Calculated properties

hydroxylated α-cristobalite SiO2(101) (single silanols, 4.9 OH/nm²), reaction O-H* + TiCp(NMe2)3 → O-Ti(C5H5)(NMe2)2* + HNMe2 (first ligand exchange), simulation cell of area 1.63 nm² by r2SCAN+rVV10 (remark: the saddle covers only a later part of the step) → TS bond length of the new H-N bond 1.04 Å, TS bond length of the new Ti-O bond 2.78 Å, TS bond length of the scissile O-H bond 1.71 Å, TS bond length of the scissile Ti-N bond 2.23 Å
TiN(111), with a full layer of NH in the places of the next N, reaction N-Ti(C5H5)(NMe2)2* + NH3 → N-Ti(C5H5)(NH2)(NMe2)* + HNMe2 (co-reactant's ligand exchange; following N-H* + TiCp(NMe2)3 → N-Ti(C5H5)(NMe2)2* + HNMe2; the grafted Ti is bonded to one N of the surface), surface supercell of 0.93 nm² by r2SCAN+rVV10 → transition-state interatomic distance of the H–N bond made in the reaction 1.30 Å, transition-state interatomic distance of the Ti–N bond made in the reaction 2.18 Å, d(N–H) at the TS (bond cleaved) 1.25 Å, d(Ti–N) at the TS (bond cleaved) 2.25 Å, lower bound on ν‡ (imaginary mode, absolute value) 1174 cm^-1